Rb4RuO5 in C2 was studied in r2SCAN, where its maximum integrated spin magnetization within an atomic sphere equals 0.87 μ_B.